Simulation summary

Crystal	Space group	Functional	Energy of formation [eV per atom]
SrCa2F6	P-6	r2SCAN+rVV10	-4.3